Computed values

When a vacancy of O next to a vacancy of O in alpha-quartz GeO2 in P3121 (charge +1, spin 1/2, about C1 symmetry, nucleus: Ge with 2 O at 1.78 Å and 1 Ge at 2.56 Å, with the most spin) is calculated with r2SCAN on HSE06 geometries (remark: this charge is never the stable one), the CQ(⁷³Ge) is 31.1 MHz and the integrated spin magnetization in the atom's Voronoi volume is 0.483 electrons. We ran r2SCAN on HSE06 geometries on the oxygen self-interstitial adjacent to a germanium dopant on a silicon site (O_{i}–Ge_{Si}) in alpha-quartz silica (charge -1, spin 1/2, about C1 symmetry, nucleus: Ge with 5 O at 1.76 to 1.91 Å, part of the defect, 1.91 Å from the atom with the most spin) and found that its CQ(⁷³Ge) is -17.1 MHz and its integrated spin magnetization in the atom's Voronoi volume is -0.016 electrons. We ran r2SCAN on HSE06 geometries on a germanium dopant on a nitrogen site (Ge_{N}) in β-silicon nitride (charge 0, spin 1/2, on the N site with 3 Si at a mean 1.73 Å, about C3h symmetry, nucleus: Ge with 3 Si at 2.14 Å, part of the defect and with the most spin) (remark: this charge is never the stable one) and found that its CQ(⁷³Ge) is -105 MHz and its integrated spin magnetization in the atom's Voronoi volume is 0.542 electrons. We ran HSE06 on Ge on Si's site next to a vacancy of C in 4H-SiC in P63mc (4H polytype, charge -1, spin 1/2, on the hexagonal site of C and the hexagonal site of Si, about C1 symmetry, nucleus: Ge with 3 C at 1.99 to 2.02 Å, part of the defect, 2.97 Å from the atom with the most spin) and found that its CQ(⁷³Ge) is 43.3 MHz, its EFG asymmetry (Vxx − Vyy)/Vzz is 0.29, its integrated spin magnetization in the atom's Voronoi volume is 0.085 electrons, its net s-electron spin within the atom's projector augmented-wave sphere is 0.019 electrons, its site-projected net spin of p character (PAW sphere) is 0.030 electrons and its d-projected spin magnetization within the atom's PAW sphere is 0.004 electrons.